Computed values

DFT (r2SCAN) predicts that polar orthorhombic (Pca21) HfO2 with Y on 12.5% of the cation sites and compensating vacancies on 3.12% of the O sites (ε = -2% (biaxial), (001) film, Hf28Y4O62 SQS supercell, uniform P reversal along the tetragonal-mediated path) (remark: the same calculation in r2SCAN+rVV10 missed its lab check; real films switch at far lower fields) has an Ec,int from the path's maximum slope, forward direction of 9.3 MV/cm and an intrinsic Ec from the steepest slope of the path (backward) of 3.1 MV/cm.
DFT (r2SCAN) predicts that HfO2 (polar orthorhombic, No. 29) doped with Sc and V on 3.12% and 3.12% of the cation sites respectively (σ = 0, Hf30ScVO64 SQS (one configuration), homogeneous P reversal through P4_2/nmc) (remark: the same calculation in r2SCAN+rVV10 missed its lab check; real films switch at far lower fields) has an Ec,int from the path's maximum slope, forward direction of 18.1 MV/cm and an intrinsic Ec from the steepest slope of the path (backward) of 15.8 MV/cm.
DFT-LDA predicts that wurtzite BeO containing 41.7 at.% zinc relative to total cations (fully relaxed, one Be28Zn20O48 SQS, uniform switching through the layered hexagonal (P6_3/mmc) structure) (remark: the same calculation in r2SCAN+rVV10 missed its lab check; real films switch at far lower fields) has an Ec,int from the path's maximum slope, forward direction of 38.8 MV/cm and an intrinsic Ec from the steepest slope of the path (backward) of 38.9 MV/cm.
DFT-LDA predicts that polar orthorhombic (Pca21) HfO2 with La on 12.5% of the cation sites and compensating vacancies on 3.12% of the O sites, with the dopants filling adjacent cation planes in turn, normal to the polar phase's a axis (stress-free, Hf28La4O62 cell, uniform polarization reversal with oxygen crossing the cation planes, through Pbcm) (remark: the same calculation in r2SCAN+rVV10 missed its lab check; includes an atom's hop to another site; real films switch at far lower fields) has an Ec,int from the path's maximum slope, forward direction of 20.9 MV/cm and an intrinsic Ec from the steepest slope of the path (backward) of 21.1 MV/cm.
DFT (r2SCAN) predicts that polar orthorhombic (Pca21) Hf0.25Zr0.75O2 with Al on 6.25% of the cation sites and compensating vacancies on 1.56% of the O sites (0 GPa, one Zr23Hf7Al2O63 quasirandom supercell, spatially uniform +P to −P switching, cross-plane oxygen motion through Pbcm) (remark: the same calculation in r2SCAN+rVV10 missed its lab check; real films switch at far lower fields) has an Ec,int from the path's maximum slope, forward direction of 17.6 MV/cm and an intrinsic Ec from the steepest slope of the path (backward) of 14.1 MV/cm.
r²SCAN+rVV10 predicts that wurtzite ZnO with Y on 8.33% of the cation sites and compensating vacancies on 4.17% of the cation sites (stress-free, one quasi-random Zn42Y4O48 cell, uniform polarization reversal through the layered hexagonal structure) (remark: this method missed its lab check; real films switch at far lower fields) has an Ec,int from the path's maximum slope, forward direction of 15.1 MV/cm and an intrinsic Ec from the steepest slope of the path (backward) of 16.4 MV/cm.
r²SCAN+rVV10 predicts that Hf0.5Zr0.5O2 (polar orthorhombic, No. 29) doped with Ca and W on 3.12% and 3.12% of the cation sites respectively (0 GPa, one Hf15Zr15CaWO64 quasirandom supercell, spatially uniform +P to −P switching, cross-plane oxygen motion through Pbcm) (remark: this method missed its lab check; real films switch at far lower fields) has an Ec,int from the path's maximum slope, forward direction of 16.5 MV/cm and an intrinsic Ec from the steepest slope of the path (backward) of 17.1 MV/cm.
DFT (r2SCAN) gives polar orthorhombic (Pca21) HfO2 with Y on 6.25% of the cation sites and compensating vacancies on 1.56% of the O sites ((001) thin film, in-plane biaxial strain +1%, one Hf30Y2O63 quasirandom supercell, homogeneous ferroelectric switching along the Pbcm path in which O²⁻ penetrates the cation planes) (remark: the same calculation in r2SCAN+rVV10 missed its lab check; real films switch at far lower fields) an Ec,int from the path's maximum slope, forward direction of 19.0 MV/cm and an intrinsic Ec from the steepest slope of the path (backward) of 18.8 MV/cm.